adsorbate-free (111) surface of CoSi<sub>2</sub> with Si/Co/Si as its top three atomic layers, surface Co atom (bonded to 7 Si, and to Cl of the adsorbate; 0.5 Å below the adsorbate-free surface's top heavy atom) beside reacted HfCl4 (split into Cl3Hf (on Co and Si) and Cl (on Co and Si)), 0.91 nm⁻² coverage by PBEsol ΔSCF on r2SCAN+rVV10 geometries (remark: its lab check passed, but had no case like this; its calibration, in a metal, may not carry over; other products may be lower) → core-level Co 2p3/2 binding energy (from the Fermi level, calibrated to one measured line) 778.34 eV